GGA-PBEsol predicts that anti-PbCl2-type caesium sulphide(010) surface (13.2 Å slab) has an EA of 1.2 eV.

r²SCAN+D4 predicts that As replacing S (site 3 of 3) in a sheet of indium sulphide (1 out of 12) (remark: doubtful) has an EA of 5.3 eV.

GAM predicts that a 2D sheet of AsP has an EA of 3.7 eV.

HSE06 hybrid DFT gives magnesium ditelluride(010) surface (Pnnm) (10.6 Å slab) an EA of 3.8 eV.

HSE03 gives a 2D sheet of 2H-vanadium(IV) selenide (layer number N = 1) (remark: doubtful: this k-mesh is coarse for a metal) an EA of 5.4 eV.

HISS predicts that CSi7(100) surface (I-42m) (5.2 Å slab) has an EA of 4.1 eV.

r2SCAN meta-GGA gives Ag3Cl4Li(100) surface (I-42m) (11.6 Å slab) an EA of 5.1 eV.

PBEsol+D3 gives Cu2MgSSe3Si(010) surface (Cm) (4.0 Å slab) an EA of 3.2 eV.

r2SCAN meta-GGA gives the (010) surface of MgCd2STe2 (Cm) (8.8 Å film) an EA of 3.6 eV.

HSEsol gives a (110) surface slab of CuScSe2 (thickness t ≈ 11 Å (ordered-cell indices), Te substitution at the outermost Se sites) an EA of 4.2 eV.

rVV10 predicts that the (100) surface of Na3BrI2 (Immm) (11.0 Å film) has an EA of 2.8 eV.

HSEsol predicts that a 2D sheet of ordered W0.25Mo0.75SeTe (Cm) (2-layer) (remark: doubtful) has an EA of 4.6 eV.

HSE06 hybrid DFT predicts that Cu2I4Zn(101) surface (I-42m) (21.3 Å slab) has an EA of 3.0 eV.

GGA-PBEsol gives the (001) surface plane of tolovkite (IrSSb) (P2_13) (15.1 Å slab) an EA of 4.6 eV.

vdW-DF-C09 gives Br5Cs2Ni(100) surface (I4mm) (18.8 Å slab) an EA of 5.3 eV.

GGA-PBEsol gives the (001) surface of alpha-cristobalite SiO2 (P41212) (7.0 Å film) an EA of 4.5 eV. In experiments on SiO2 (phase not stated), the electron affinity is 0.9 eV.